## YPt2Si [Pnma], (100) surface
r2SCAN results
surface energy: 1.60 J/m²